{"formula": "CaSi4O9", "sg": "P-6c2", "xc": "r²SCAN", "volume [Å³ per atom]": 11.6}
{"formula": "Cd2ZnSe3", "sg": "Cc, #9", "xc": "r2SCAN+rVV10", "volume [Å³ per atom]": 26.2}
{"formula": "h-thulium manganite", "xc": "r²SCAN", "shear modulus [GPa]": 82, "Young's modulus [GPa]": 213}
{"formula": "Ba3Ge4Ta6O26", "sg": "P-62m, #189", "case": "ion: O, by: vacancy, charge: 0, directions: 3", "xc": "r2SCAN (on a learned potential's structures, which DFT didn't relax again where its forces were small, with any size correction from that potential's own relaxations)", "migration barrier for O by vacancies in a neutral cell in all three directions [eV]": 3.80}